Computed values

[r2SCAN+rVV10] Fm-3m VH2(111) on Fm-3m Rh(111): work of separation W_sep = 3.72 J/m2, minimum interfacial distance = 1.74 Å, V_CPD = -0.769 eV
[r2SCAN+rVV10] Co(0001)/ZnWO4(010) (wolframite structure) (remark: this method failed a lab check: a work of adhesion's change between two substrates): work of separation W_sep = 1.07 J/m2, metal–substrate work of adhesion Wa (not exceeding 2σ_metal) = 1.07 J/m2, Young contact angle θY = 126 degrees
[r2SCAN+rVV10] triclinic HfZrO4(001) [baddeleyite (001)]/Cs2SnCl6(100) interface: work of separation W_sep = 0.324 J/m2, minimum interfacial distance = 2.80 Å, interface dipole potential = 1.73 eV
[r2SCAN+rVV10] MnPd(110)/TiSi2(001) [Fddd] interface: work of separation W_sep = 3.14 J/m2, minimum interfacial distance = 2.39 Å, V_CPD = 0.444 eV
[r2SCAN+rVV10] Nb(100)/tetragonal ZrO2(001) interface (remark: this method failed a lab check: work of separation): work of separation W_sep = 2.35 J/m2
[r2SCAN+rVV10] Rh(111)/IrO2(101) interface: work of separation W_sep = 3.11 J/m2, minimum interfacial distance = 1.98 Å, V_CPD = -0.132 eV
[r2SCAN+rVV10] Fm-3m AgCl(110) on P63mc AlN(11-20): work of separation W_sep = 1.30 J/m2, minimum interfacial distance = 2.17 Å, interface dipole potential = -0.483 eV
[r2SCAN+rVV10] P-3m1 La2O3(0001) on F-43m GaAs(111)B: work of separation W_sep = 0.995 J/m2, minimum interfacial distance = 1.81 Å, interface dipole potential = -1.01 eV
[r2SCAN+rVV10] Mo(110)/Zr-terminated CaZrO3(010) (orthorhombic perovskite structure) (remark: this method failed a lab check: a work of adhesion's change between two substrates): work of separation W_sep = 1.91 J/m2, metal–substrate work of adhesion Wa (not exceeding 2σ_metal) = 1.91 J/m2, Young contact angle θY = 116 degrees
[r2SCAN+rVV10] Na(110)/RuIn3(101) interface (remark: this method failed a lab check: work of separation): work of separation W_sep = 1.31 J/m2
[r2SCAN+rVV10] hexagonal MoTe2(0001)/WS2(0001) interface, coincidence cell 2: work of separation W_sep = 0.310 J/m2, minimum interfacial distance = 3.60 Å, interface dipole potential = -0.0662 eV
[r2SCAN+rVV10] Ti2N(110)/LaPb3(111) interface: work of separation W_sep = 2.42 J/m2, minimum interfacial distance = 2.89 Å, V_CPD = -0.264 eV
[r2SCAN+rVV10] P63/mmc Zr2InN(0001) on I-42m Cu2HgGeS4(001) (remark: this method failed a lab check: work of separation): work of separation W_sep = 3.59 J/m2
[r2SCAN+rVV10] Pm(0001)/YH2(111) interface: work of separation W_sep = 1.78 J/m2, minimum interfacial distance = 2.35 Å, V_CPD = 0.447 eV
[r2SCAN+rVV10] Pt(100)/Mn5Ge3(10-10) interface, coincidence cell 2: work of separation W_sep = 4.27 J/m2, minimum interfacial distance = 2.36 Å, V_CPD = 0.991 eV
[r2SCAN+rVV10] P63/mcm Zr5Al3C(0001) on P-6m2 MoP(0001): work of separation W_sep = 4.43 J/m2, minimum interfacial distance = 2.66 Å, V_CPD = -0.0191 eV
[r2SCAN+rVV10] Tl(0001)/CaO(001) (rock salt structure) (remark: this method failed a lab check: a work of adhesion's change between two substrates): work of separation W_sep = 0.510 J/m2, metal–substrate work of adhesion Wa (not exceeding 2σ_metal) = 0.512 J/m2, Young contact angle θY = 84.7 degrees
[r2SCAN+rVV10] monoclinic MoO2(10-1)/Bi2MgO6(101) interface (remark: this method failed a lab check: work of separation): work of separation W_sep = 3.45 J/m2
[r2SCAN+rVV10] NaBr(100)/TiS2(0001) interface: work of separation W_sep = 0.238 J/m2, minimum interfacial distance = 3.51 Å, interface dipole potential = -0.104 eV
[r2SCAN+rVV10] trigonal SiO2(10-10)/Ar(110) interface: work of separation W_sep = 0.0755 J/m2, minimum interfacial distance = 3.13 Å, interface dipole potential = 0.153 eV
[r2SCAN+rVV10] InPO4(112)/cubic ZnS(110) interface, coincidence cell 2: work of separation W_sep = 0.475 J/m2, minimum interfacial distance = 1.98 Å, interface dipole potential = -0.174 eV
[r2SCAN+rVV10] Pt(111)/KO(111) interface (remark: this method failed a lab check: work of separation): work of separation W_sep = 0.743 J/m2
[r2SCAN+rVV10] P63/mmc Mg(0001) on P63/mmc Pt2B(0001), fit 3: work of separation W_sep = 3.40 J/m2, minimum interfacial distance = 2.53 Å, V_CPD = -1.53 eV
[r2SCAN+rVV10] OsP2(010)/Ba3V2O8(0001) interface: work of separation W_sep = 0.347 J/m2, minimum interfacial distance = 3.28 Å, interface dipole potential = 1.02 eV